First-principles data

r2SCAN+D3(BJ) gives C22H18B2 (space group P2_1/c) (under an applied pressure of 2 GPa) a theoretical band gap of 2.1 eV.